Task: estimate the r2SCAN+rVV10 result for one Kr atom in glassy Sc2O3 (at one cell's bottleneck, in a ring of 5 Sc and 5 O atoms, centred 1.99 Å from the nearest atom of the undisturbed glass, closest contact Kr to O 2.43 Å) (remark: a learned potential made the glass; bonds of the glass change; a lower path may be missing).
Answer: length of the hop over the barrier 2.5 Å, largest net move of an atom of the glass in the hop over the barrier 1.3 Å, barrier of that single hop from its shallower side (at coarser settings) 0.27 eV and barrier of that single hop from its deeper side (at coarser settings) 2.10 eV